DFT results

We ran r2SCAN+rVV10//rev-vdW-DF2 on the reaction RuCp2* + O* → Ru(cyclo[CCHCHCHCH])(Cp)* + OH* on Ru(0001) (remark: the same calculation in rev-vdW-DF2 missed its lab check) and found that its activation barrier from the separately adsorbed reactants is 0.93 eV. We ran RPBE//rev-vdW-DF2 on the reaction CH₃CCH* + O* → CH₃CC* + OH* on the Mo(321) surface and found that its activation barrier from the separately adsorbed reactants is 1.57 eV.